First-principles data

ωB97M-V//r2SCAN+rVV10 run on Zr(NMe2)4 adsorbed on amorphous SiO2 with 4.1 Si-CH3 per nm², associative (non-dissociative) adsorption at 0.69 nm⁻² (remark: not checked against measurements; one small patch, and a learned potential made the glass) finished: adsorption energy (negative if bound) = -0.91 eV